{"compound": "CaSi on InGaAs2(001)", "method": "r2SCAN", "interface energy E_int [J/m^2]": -0.61}
{"compound": "ZrAg contact on β-Ga₂O₃(2̄01)", "method": "r2SCAN", "interface energy E_int [J/m^2]": -3.06}
{"compound": "ReSi on Si(111), with segregated Er", "method": "r2SCAN", "interface energy E_int [J/m^2]": 0.44}
{"compound": "Er3Si5 on GaAs(001)", "method": "r2SCAN", "interface energy E_int [J/m^2]": -0.04}
{"compound": "Au3Cu on ZnSe(001)", "method": "r2SCAN", "interface energy E_int [J/m^2]": 0.84}
{"compound": "TaNi2 on Ga2AsSb(110)", "method": "r2SCAN", "interface energy E_int [J/m^2]": 0.92}
{"compound": "PdIn contact on ZnS(001)", "method": "r2SCAN", "interface energy E_int [J/m^2]": 0.82}
{"compound": "CaSi on AlGaAs2(001)", "method": "r2SCAN", "interface energy E_int [J/m^2]": -0.45}
{"compound": "ScCu₂Ga contact on Ga₂AsP(001)", "method": "r2SCAN", "interface energy E_int [J/m^2]": 0.32}
{"compound": "MgRh on 6H-SiC(000-1)", "method": "r2SCAN", "interface energy E_int [J/m^2]": 0.80}
{"compound": "Rh contact on ZnS(001)", "method": "r2SCAN", "interface energy E_int [J/m^2]": 0.95}
{"compound": "interface between silver and rhodium", "method": "r2SCAN", "interfacial energy γ [J/m^2]": 0.831, "W_sep [J/m^2]": 2.349}